Calculated properties

## rhombohedral AgTi$_2$As$_3$O$_{12}$ (space group R$\bar{3}$c)
r2SCAN results
net magnetic moment: 0.00 μB/atom